[DFT (r2SCAN)] HgZnSiTe4 (I-4): volume per atom = 31.4 Å^3/atom
[r2SCAN+U] triclinic sodium vanadium oxide NaV4O5 (No. 1): formation energy from the elements = -2.17 eV/atom
[hybrid DFT (HSE06)] tetragonal sodium gold iodide Na5AuI4 (No. 139): computed electronic band gap = 2.99 eV
[DFT (PBE)] cubic ytterbium telluride YbTe (No. 216): computed electronic band gap = 0.40 eV [lab value: YbTe (Fm-3m): band gap 2.0 eV]
[DFT (PBEsol)] Zr3S2Cl6 (P-3m1): formation energy from the elements = -1.79 eV/atom
[r2SCAN+rVV10] trigonal FrRa2SbBr2 (No. 164): theoretical density = 5.65 g/cm³, energy relative to competing phases = 30 meV atom⁻¹
[DFT (PBEsol)] trigonal rhodium titanium telluride Rh3TiTe6 (No. 163): theoretical density = 8.28 g/cm³, N(EF) = 0.63 per eV per atom
[r2SCAN+U] FeTiO3(OH) (Pc): formation energy from the elements = -2.23 eV/atom
[DFT (r2SCAN)] orthorhombic francium copper fluoride FrCuF3 (No. 60): formation energy from the elements = -2.30 eV/atom
[DFT (r2SCAN)] hexagonal rubidium oxide Rb2O2 (No. 194): volume per atom = 20.6 Å^3/atom
[DFT (r2SCAN)] Ni3Pt5Zn2 (Cmmm): volume per atom = 13.5 Å^3/atom
[r2SCAN+rVV10] trigonal indium titanium bromide In2TiBr6 (No. 147): volume per atom = 30.1 Å^3/atom
[DFT (PBE)] rock-salt CeP: B0 = 71 GPa
[DFT (r2SCAN)] cubic SrCaSi2O6 (No. 225), spin-paired calculation: theoretical density = 4.91 g/cm³, cohesive energy (E_coh) = 6.05 eV/atom
[DFT (PBE)] rhombohedral europium nickel boride EuNi12B6 (No. 166): theoretical density = 7.82 g/cm³, cohesive energy (E_coh) = 5.45 eV/atom, N(EF) = 0.62 per eV per atom [lab value: density 7.84 g/cm³ (SrNi12B6 type, calculated from unit cell, X-ray diffraction)]
[r2SCAN+rVV10] Ti4Ni2Tl (I4/mmm): volume per atom = 15.6 Å^3/atom
[DFT (r2SCAN)] tetragonal Hf2Co2Sn intermetallic (No. 127): theoretical density = 11.65 g/cm³, energy relative to competing phases = 33 meV atom⁻¹, cohesive energy (E_coh) = 5.46 eV/atom, N(EF) = 0.24 per eV per atom
[hybrid DFT (HSE06)] tetragonal B2CSe (No. 122): computed smallest direct band-gap energy Eg,dir = 1.57 eV
[DFT (r2SCAN)] tetragonal samarium rhodium germanide SmRhGe3 (No. 107): theoretical density = 8.16 g/cm³, energy relative to competing phases = 9 meV atom⁻¹, N(EF) = 0.29 per eV per atom
[DFT (r2SCAN)] orthorhombic rubidium barium copper oxide RbBaCuO2 (No. 63), spin-paired calculation: B0 = 52 GPa
[DFT (r2SCAN)] Li2Mg5Ni3O10 (P-1): highest magnetic moment on any atom = 1.54 Bohr magnetons, magnetisation μ0M = 0.00 T, energy advantage of parallel spin alignment over the best alternative arrangement = -27 meV per magnetic atom
[DFT (r2SCAN)] wurtzite BeO (No. 186): theoretical density = 3.03 g/cm³, energy relative to competing phases = -2964 meV atom⁻¹, cohesive energy (E_coh) = 6.30 eV/atom [lab value: density 3.01 g/cm³ (α), cohesive energy 6.0403 eV per atom (hexagonal, 0 K)]
[DFT (r2SCAN)] tetragonal MoSiO5 (No. 85): magnetization M = 0.00 μB/atom
[DFT (PBE)] tetragonal BaAg2In2 intermetallic (No. 139): volume per atom = 28.2 Å^3/atom
[DFT (r2SCAN)] Gd2CuAuGe2 (Cm): magnetization M = 1.18 μB/atom
[PBEsol+DMFT at 600 K, paramagnetic] CuFeO(PO4) (C2/c), double counting: following, kelvin: 600: paramagnetic DMFT band gap = 3.1 eV, max. long-lived local moment mz (DMFT, PM phase) = 4.7 Bohr magnetons, highest DMFT-calculated instantaneous local moment along the quantization axis = 4.76 Bohr magnetons
[PBEsol+DMFT at 600 K with a fixed double counting] Mn3B10 (C2/m), double counting: fixed, kelvin: 600: DMFT magnetic-ion character of the band-edge states (lesser of the two edge values, 0 if there is no gap or a broad band defines it) = 0.0 %, DMFT lasting moment m averaged over the Mn sites = 0.3 Bohr magnetons
[DFT (r2SCAN)] Li2CdPb (R-3m): theoretical density = 6.97 g/cm³, cohesive energy (E_coh) = 2.04 eV/atom, N(EF) = 0.28 per eV per atom
[DFT (r2SCAN)] Ca3Si2B12 (Cmmm): magnetization M = 0.00 μB/atom
[PBE force theorem, Monte Carlo] tetragonal rubidium manganese palladium chloride Rb2MnPdCl6 (No. 123), transition: Néel: force-theorem Neel temperature = 435 K
[HSEsol] orthorhombic SrBiO2Br (No. 63): computed electronic band gap = 4.23 eV
[DFT (r2SCAN)] K2RuO4 (P-3m1): computed electronic band gap = 1.25 eV